Simulation summary

When tetragonal Cs5 I1 P2 in I4/mcm is calculated with r²SCAN+rVV10, the energy above hull is 9 meV/atom, the cohesive energy is 2.33 eV/atom, the density is 4.03 g/cm³ and the formation energy with spin-orbit coupling is -0.774 eV/atom. We ran r²SCAN+rVV10 on rhombohedral Pa1 Rb4 Sc3 Se8 in R3̄m and found that its mean Bader basin volume (Rb) is 27.4 Å³, its mean Bader basin volume (Sc) is 11.4 Å³, its mean Bader basin volume (Pa) is 21.7 Å³ and its mean Bader basin volume (Se) is 35.6 Å³. We ran HSE06 on tetragonal Cs2 I5 Te1 U1 in I4mm and found that its calculated band gap is 1.2 eV. When tetragonal ordered Ti₂Ga₀.₅Al₂.₅ in P4/m is calculated with r2SCAN, the electrons per atom (filled shells, Ti 3d) is 3.0, the band centre from the Fermi level (filled shells, Ti 3d) is -1.49 eV, the electrons per atom (filled shells, Ga 4s) is 1.1, the band centre from the Fermi level (filled shells, Ga 4s) is -6.98 eV, the electrons per atom (filled shells, Ga 4p) is 2.5 and the band centre from the Fermi level (filled shells, Ga 4p) is -3.13 eV. When cubic Co1 Mg3 Ni2 in Fd3̄m is calculated with r2SCAN, the volume is 15 Å³/atom. We ran r2SCAN on tetragonal Co1 Si3 Th1 in I4mm and found that its absorption of a small sphere in water (400 to 700 nm) is 10 μm²/μm³ and its absorption of a small sphere in water (700 to 1350 nm) is 4.0 μm²/μm³. When rhombohedral C1 Sn1 Y2 in R3̄m is calculated with r2SCAN, the nearest neighbours (Y–C) is 2.49 Å and the nearest neighbours (Y–Sn) is 3.33 Å. When tetragonal Ba2 Cu1 Ir1 O6 in I4/m is calculated with r2SCAN, the shear modulus is 53.7 GPa, the Young's modulus is 141 GPa, the Poisson ratio is 0.31, the density is 7.81 g/cm³, the hydrostatic bulk modulus is 112 GPa and the universal anisotropy index is 1.1.